DFT results

formula & space group & system & method & energy release (−ΔE) on reactive uptake of O₂ [eV per molecule] & first-step O₂ uptake by mass [%] \\
\hline
inverse perovskite AlSc₃N & - & species: O2 & r²SCAN & 12.27 & 18.2 \\
Ti₂CN & #166 & species: O2 & r²SCAN & 7.87 & 13.1 \\